DFT results

optB86b-vdW predicts that AuIr2Zn3 (Cmmm) has a density of electronic states g(E) within roughly 0.2 eV on either side of the Fermi level of 0.193 states/eV per atom.
r²SCAN predicts that TiTaCo2Si2 (Amm2) (-1.2% biaxial strain in the (010) plane) has a density of electronic states g(E) within roughly 0.2 eV on either side of the Fermi level of 0.661 states/eV per atom, a strain-induced change in total energy of 1.604 meV atom⁻¹ and an average of the two in-plane principal stresses (tension taken as positive) of -1.499 GPa.